Q: What does r2SCAN+rVV10 give for the reaction Ga(C2H5)3(g) → Ga(C2H5)2* + C2H5* (dissociative adsorption; Ga(C2H5)2 goes to the N atom and C2H5 to the In atom) at two bonded surface atoms (bare In and bare N) on clean InN(11-20) (1.40 nm² cell)?
A: The R(Ga-N) in the transition-state geometry, new bond is 1.97 Å, the R(C-In) in the transition-state geometry, new bond is 2.39 Å, the transition-state interatomic distance of the Ga–C bond broken in the reaction is 2.29 Å and the lower bound on the imaginary mode frequency at the first-order saddle point is 43 cm^-1.